DFT results

Compound & Space group & Functional & ρ_calc [g cm⁻³] & ⟨d_NN⟩ [Å] & a [Å] & b-axis length [Å] & Lattice constant c [Å] & Interaxial angle β in the conventional cell [degrees] \\
\hline
In5N2As3 & C2 & r²SCAN & 6.128 & 2.324 & 12.44 & 5.658 & 8.855 & 134.0 \\